Computed values

strontium orthosilicate (Fddd, No. 70) | r2SCAN+D4 | mean atomic volume: 15 Å^3/atom